the reaction Mo(PhEt)2* → Mo(cyclo[C(CHCH3)CHCHCHCHCH])(PhEt)* + H* on Mo(110) precovered with 0.6 PhEt per nm², 1.75 nm² cell, PhEt: ethylbenzene | harmonic transition-state theory on optB88-vdW//rev-vdW-DF2 (remark: the same calculation in rev-vdW-DF2 missed its lab check on clean surfaces' barriers; any barrier to entering the layer is left out; may be too fast, as any rise to the separated fragments isn't counted) | log10 of the probability of reaction per impinging gas molecule at 300 °C, provided the layer does not block it 0.0
reaction Ru(EtCp)(dmpd)* → Ru(CH3C(CH)CHC(CH2)CH3)(EtCp)* + H* on Ru(0001) precovered with 7.5 NH per nm², 1.59 nm² cell, dmpd: 2,4-dimethylpentadienyl | harmonic transition-state theory on optB88-vdW//rev-vdW-DF2 (remark: the same calculation in rev-vdW-DF2 missed its lab check on clean surfaces' barriers; any barrier to entering the layer is left out; may be too fast, as any rise to the separated fragments isn't counted) | log10 of the probability of reaction per impinging gas molecule at 300 °C, provided the layer does not block it -2.1